Calculated properties

Q: What does r2SCAN+rVV10 give for a Fd-3m Bi2Ru2O7 (111)/Cmc2_1 K2Se3 (110) junction?
A: The shortest nearest-neighbor distance across the interface is 2.44 Å and the interface dipole potential step ΔV is 0.342 eV.

Task: estimate the r2SCAN+rVV10 result for R-3m Y2C(0001) on F-43m BN(110).
Answer: shortest nearest-neighbor distance across the interface 2.25 Å and interface dipole potential step ΔV -0.402 eV

Task: estimate the r2SCAN+rVV10 result for a Pm-3m NiAl (110)/Fm-3m KBr (110) junction, coincidence cell 3.
Answer: shortest nearest-neighbor distance across the interface 2.70 Å and interface dipole potential step ΔV 1.26 eV

Q: What does r2SCAN+rVV10 give for a P6_3/mmc Zr (10-10)/Pnna GeAsSe (001) junction?
A: The shortest nearest-neighbor distance across the interface is 2.61 Å and the interface dipole potential step ΔV is -0.967 eV.

Q: What does r2SCAN+rVV10 give for a P6_3/mmc Cr2AlC (0001)/P-3m1 Nd2O2S (0001) junction?
A: The shortest nearest-neighbor distance across the interface is 1.97 Å and the interface dipole potential step ΔV is 1.93 eV.

Task: estimate the r2SCAN+rVV10 result for a Fm-3m GeTe (100)/C2/m BiS2 (10-1) junction.
Answer: shortest nearest-neighbor distance across the interface 2.25 Å

Q: What does r2SCAN+rVV10 give for a P-6m2 LiPd (10-10)/C2/m MgMoO4 (110) junction?
A: The shortest nearest-neighbor distance across the interface is 2.18 Å and the interface dipole potential step ΔV is 0.837 eV.

Task: estimate the r2SCAN+rVV10 result for a P6_3/mmc AuSn (0001)/Fm-3m BaF2 (111) junction.
Answer: shortest nearest-neighbor distance across the interface 2.46 Å and interface dipole potential step ΔV 1.42 eV